Calculated properties

- RhCo3Ni2 (space group P3m1): DFT (r2SCAN) bulk modulus B 227 GPa
- VCoNi2Si5 (space group Imm2), (010) surface, 3.8 Å film: DFT (r2SCAN) average nearest-neighbor distance 2.263 Å, slab thickness between the outermost nuclei 3.309 Å, smallest interatomic separation 2.212 Å